## Pd4Se (0 0 1) [P-421c, no. 114], 11.3-Å-thick slab
DFT-LDA results
remark: doubtful: it includes the strain energy of another functional's geometry
surface energy: 1.6 J/m2

## In2SeS [Cm], sheet, 1 layer
PBE+D3(BJ) results
cleavage energy: 0.3 J/m2

## CaMg2Sb2 (0001) [P-3m1, no. 164], 22.4-Å-thick slab
DFT (PBEsol) results
calculated smallest direct gap: 1.640 eV

## MoWS3Se [P3m1], As substituting for Se (next to 3 Mo), 1 in 6
PBE+D3(BJ) results
remark: doubtful
net spin moment of the cell: 0.274 μB
largest spin moment on one atom: 0.044 μB

## Mg4SeTe3 [Cm], (010) surface, 11.3 Å film
DFT (PBE) results
surface energy: 0.3 J/m2

## NaHFCl [R3m], (11-20) surface, 8.1 Å film
PBE0@PBE results
calculated smallest direct gap: 7.053 eV

## W2MoGe3Si3 (0 1 0) [Cm, no. 8], 7.0-Å-thick slab
DFT (PBE) results
work function: 4.3 eV

## Al3P2As [Imm2, no. 44]
DFT-LDA results
remark: without LO-TO splitting
top optical phonon: 437 cm-1